Simulation summary

When Zn2La8Si (C2/m, No. 12) is calculated with r2SCAN, the perceptual lightness L* is 85, the colour parameter a* is -1, the color parameter b* is 2 and the chroma in the CIE L*a*b* colour space is 2.

When V3OF11 (P2_1, No. 4) is calculated with r2SCAN+U+rVV10, the Vzz(O) is -3.41 ×10²¹ V/m², the asymmetry parameter of the electric field gradient at O is 0.55, the size of the O NMR quadrupolar coupling CQ is 2.11 MHz and the frequency of the uppermost O NQR line is 0.601 MHz.

When Al2Co3Mn (P4/mmm, No. 123) is calculated with r2SCAN, the logarithmic volume derivative of the magnetic moment is 0.69 and the hydrostatic bulk modulus is 182 GPa.

When CrP4O12 (P-1, No. 2) is calculated with r2SCAN+U, the bulk modulus is 32 GPa.

When CsMnZrF7 (Cmcm) is calculated with r2SCAN+U, the total magnetic moment per atom is 0.00 μB per atom.

We ran r2SCAN+rVV10 on TiCuPSe5 (P-1, No. 2) and found that its 44 component of the elastic stiffness tensor in Voigt notation is 8.0 GPa, its 55 component of the elastic stiffness tensor in Voigt notation is 16.6 GPa, its 66 component of the elastic stiffness tensor in Voigt notation is 5.0 GPa, its 14 component of the elastic stiffness tensor in Voigt notation is 1.6 GPa, its 15 component of the elastic stiffness tensor in Voigt notation is 0.1 GPa and its 16 component of the elastic stiffness tensor in Voigt notation is 0.6 GPa.

We ran r2SCAN on Zn5AuCu (Imma, No. 74) and found that its ωp is 6.63 eV, its RMS Fermi velocity is 11.0 ×10⁵ m/s, its electrical resistivity times electron MFP is 12.8 ×10⁻¹⁶ Ω m², its ωp,min is 5.76 eV, its Drude plasma energy (maximum over directions) is 7.04 eV and its ρλ along the most favorable axis is 11.5 ×10⁻¹⁶ Ω m².

When Mo2Eu2O7 (R-3m, No. 166) is calculated with r2SCAN+U, the occupation n_2p per O atom is 4.9 and the occupied O 2p band center relative to the Fermi level is -4.04 eV.

When TiCoSi (P-62m) is calculated with r2SCAN, the average Ti Bader charge is 1.42 e, the average Co Bader charge is -0.60 e and the average Si Bader charge is -0.82 e.

When GaZn5Ca6 (Cmmm, No. 65) is calculated with r2SCAN (remark: metallic, and in good metals electrons carry most of the heat), the B/G is 1.43, the vl is 4.48 km s⁻¹, the shear wave velocity is 2.69 km s⁻¹, the Debye sound velocity vD is 2.98 km s⁻¹, the Debye temperature is 306 K and the amorphous limit of the lattice thermal conductivity is 0.65 W/m·K.

When In5Ag2La4 (P2/m, No. 10) is calculated with r2SCAN, the magnetisation μ0M is 0.024 T and the DOS spin polarization at EF is 9 %.

We ran r2SCAN on Ni6Ca2P3 (P-62m, No. 189) and found that its shear modulus is 70.2 GPa, its Young's modulus of elasticity is 179 GPa, its Poisson coefficient is 0.27, its D_calc is 5.67 g/cc, its hydrostatic bulk modulus is 130 GPa and its Ranganathan–Ostoja-Starzewski anisotropy index is 0.02.

When w-BAs is calculated with r2SCAN, the mean Bader atomic volume of boron is 8.7 Å3 and the mean Bader atomic volume of arsenic is 18.6 Å3.

We ran HSE06 on tripod kagome Mg2Gd3Sb3O14 and found that its computed bandgap is 4.61 eV.

When MgZr2Se4 (P2/m) is calculated with r2SCAN, the shear modulus is 39.2 GPa, the Young's modulus of elasticity is 97.2 GPa, the Poisson coefficient is 0.24, the D_calc is 5.41 g/cc, the hydrostatic bulk modulus is 61.9 GPa and the Ranganathan–Ostoja-Starzewski anisotropy index is 0.13.

We ran r2SCAN on Ga2PtNi (C2/m, No. 12) and found that its volume-specific absorption cross-section σ_abs/V of a small sphere in H₂O (400–700 nm) is 19 μm²/μm³ and its volume-specific absorption cross-section σ_abs/V of a small sphere in H₂O (700–1350 nm) is 6.5 μm²/μm³.

When PtFe2 (I4_1/amd, No. 141) is calculated with r2SCAN, the electronic DOS at the Fermi energy is 0.64 per eV per atom.

We ran r2SCAN+U on Ca2CoPtO6 (P-1) and found that its average Ca Bader charge is 1.61 e, its average Co Bader charge is 1.76 e, its average Pt Bader charge is 1.77 e and its average O Bader charge is -1.13 e.

When PtZnF6 (R-3, No. 148) is calculated with r2SCAN shifted to the HSE06 gap, the direct absorption edge (α = 1 μm⁻¹) is 4.66 eV, the computed E_onset − Eg is 0.29 eV, the direct absorption edge (α = 10 μm⁻¹) is 4.86 eV, the optical absorption coefficient for vertical transitions at a wavelength of 589 nm is 0.00 per μm and the η_max of an ideal 0.5 μm thick solar cell (direct transitions only) is 0.0 %.

When Pt3Co7 (C2/m, No. 12) is calculated with r2SCAN, the closest Co–Co contact distance is 2.52 Å and the nearest-neighbour Co–Pt distance is 2.53 Å.

We ran r2SCAN on InPd6Sc (P4/mmm, No. 123) and found that its bulk modulus is 160 GPa.

When Pb3V2O8 (P21/c) is calculated with HSE06, the computed bandgap is 4.14 eV.

When V2AlAcO8 (P-3m1, No. 164) is calculated with r2SCAN, the energy separation ΔE to the next valence band is 0.35 eV.

We ran r2SCAN on HfNiRhPd (Pmmm) and found that its ωp is 4.14 eV, its RMS Fermi velocity is 4.02 ×10⁵ m/s, its electrical resistivity times electron MFP is 13.7 ×10⁻¹⁶ Ω m², its ωp,min is 3.85 eV, its Drude plasma energy (maximum over directions) is 4.35 eV and its ρλ along the most favorable axis is 12.1 ×10⁻¹⁶ Ω m².